{"formula": "Y₂CSb", "sg": "R3̄m", "xc": "r2SCAN meta-GGA", "orbital-resolved DOS at E_F for Y 4d (eV⁻¹ per Y atom)": 0.25, "orbital-resolved DOS at E_F for C 2p (eV⁻¹ per C atom)": 0.026, "orbital-resolved DOS at E_F for Sb 5s (eV⁻¹ per Sb atom)": 0.009, "orbital-resolved DOS at E_F for Sb 5p (eV⁻¹ per Sb atom)": 0.46}
{"formula": "RhPd₁₄Ga", "sg": "Amm2", "xc": "r2SCAN meta-GGA", "orbital-resolved DOS at E_F for Rh 4d (eV⁻¹ per Rh atom)": 1.46, "orbital-resolved DOS at E_F for Pd 4d (eV⁻¹ per Pd atom)": 1.12, "orbital-resolved DOS at E_F for Ga 4s (eV⁻¹ per Ga atom)": 0.12, "orbital-resolved DOS at E_F for Ga 4p (eV⁻¹ per Ga atom)": 0.17}
{"formula": "Sc₅CoPd₄", "sg": "P4/mmm", "xc": "r2SCAN meta-GGA", "orbital-resolved DOS at E_F for Sc 3d (eV⁻¹ per Sc atom)": 0.55, "orbital-resolved DOS at E_F for Co 3d (eV⁻¹ per Co atom)": 0.22, "orbital-resolved DOS at E_F for Pd 4d (eV⁻¹ per Pd atom)": 0.17}
{"formula": "TmPtSi", "sg": "Pnma", "xc": "r2SCAN meta-GGA", "orbital-resolved DOS at E_F for Tm 5d (eV⁻¹ per Tm atom)": 0.45, "orbital-resolved DOS at E_F for Pt 5d (eV⁻¹ per Pt atom)": 0.21, "orbital-resolved DOS at E_F for Si 3p (eV⁻¹ per Si atom)": 0.34}
{"formula": "Y₈CuZn₂", "sg": "C2/m", "xc": "r2SCAN meta-GGA", "orbital-resolved DOS at E_F for Y 4d (eV⁻¹ per Y atom)": 0.72, "orbital-resolved DOS at E_F for Cu 3d (eV⁻¹ per Cu atom)": 0.17, "orbital-resolved DOS at E_F for Zn 3d (eV⁻¹ per Zn atom)": 0.011}
{"formula": "6R-TaSe2", "sg": "R3m", "xc": "r²SCAN+rVV10", "orbital-resolved DOS at E_F for Ta 5d (eV⁻¹ per Ta atom)": 1.11, "orbital-resolved DOS at E_F for Se 4p (eV⁻¹ per Se atom)": 0.16}
{"formula": "Cu₂Sn", "sg": "P4/nmm", "xc": "r2SCAN meta-GGA", "orbital-resolved DOS at E_F for Cu 3d (eV⁻¹ per Cu atom)": 0.098, "orbital-resolved DOS at E_F for Sn 5s (eV⁻¹ per Sn atom)": 0.071, "orbital-resolved DOS at E_F for Sn 5p (eV⁻¹ per Sn atom)": 0.49}
{"formula": "Nb₄SiC₃ MAX phase", "xc": "r2SCAN meta-GGA", "orbital-resolved DOS at E_F for Nb 4d (eV⁻¹ per Nb atom)": 0.58, "orbital-resolved DOS at E_F for Si 3p (eV⁻¹ per Si atom)": 0.56, "orbital-resolved DOS at E_F for C 2p (eV⁻¹ per C atom)": 0.18}
{"formula": "Y₂MgIn", "sg": "Fm3̄m", "xc": "r2SCAN meta-GGA", "orbital-resolved DOS at E_F for Y 4d (eV⁻¹ per Y atom)": 1.09, "orbital-resolved DOS at E_F for In 5s (eV⁻¹ per In atom)": 0.009, "orbital-resolved DOS at E_F for In 5p (eV⁻¹ per In atom)": 0.052}
{"formula": "PtBe", "sg": "Pm3̄m", "xc": "r2SCAN meta-GGA", "orbital-resolved DOS at E_F for Pt 5d (eV⁻¹ per Pt atom)": 0.50}
{"formula": "Sr2MgCu3As4", "sg": "P-4m2", "xc": "r2SCAN meta-GGA", "orbital-resolved DOS at E_F for Sr 4d (eV⁻¹ per Sr atom)": 0.081, "orbital-resolved DOS at E_F for Cu 3d (eV⁻¹ per Cu atom)": 0.093, "orbital-resolved DOS at E_F for As 4s (eV⁻¹ per As atom)": 0.020, "orbital-resolved DOS at E_F for As 4p (eV⁻¹ per As atom)": 0.20}
{"formula": "PdPtSi", "sg": "P-62m", "xc": "r2SCAN meta-GGA", "orbital-resolved DOS at E_F for Pd 4d (eV⁻¹ per Pd atom)": 0.11, "orbital-resolved DOS at E_F for Pt 5d (eV⁻¹ per Pt atom)": 0.11, "orbital-resolved DOS at E_F for Si 3p (eV⁻¹ per Si atom)": 0.20}
{"formula": "CaAg₄Al", "sg": "Cmmm", "xc": "r2SCAN meta-GGA", "orbital-resolved DOS at E_F for Ca 3d (eV⁻¹ per Ca atom)": 0.51, "orbital-resolved DOS at E_F for Ag 4d (eV⁻¹ per Ag atom)": 0.053, "orbital-resolved DOS at E_F for Al 3p (eV⁻¹ per Al atom)": 0.75}
{"formula": "La₆BiAs₂Te₃", "sg": "C2/m", "xc": "r²SCAN+rVV10", "orbital-resolved DOS at E_F for Te 5s (eV⁻¹ per Te atom)": 0.002, "orbital-resolved DOS at E_F for Te 5p (eV⁻¹ per Te atom)": 0.063}
{"formula": "NiAuZn₂", "sg": "P4/mmm", "xc": "r2SCAN meta-GGA", "orbital-resolved DOS at E_F for Ni 3d (eV⁻¹ per Ni atom)": 0.65, "orbital-resolved DOS at E_F for Au 5d (eV⁻¹ per Au atom)": 0.069, "orbital-resolved DOS at E_F for Zn 3d (eV⁻¹ per Zn atom)": 0.008}
{"formula": "Dy₂Rh₃Sn₅", "sg": "Cmc2₁", "xc": "r2SCAN meta-GGA", "orbital-resolved DOS at E_F for Dy 5d (eV⁻¹ per Dy atom)": 0.47, "orbital-resolved DOS at E_F for Rh 4d (eV⁻¹ per Rh atom)": 0.36, "orbital-resolved DOS at E_F for Sn 5s (eV⁻¹ per Sn atom)": 0.040, "orbital-resolved DOS at E_F for Sn 5p (eV⁻¹ per Sn atom)": 0.29}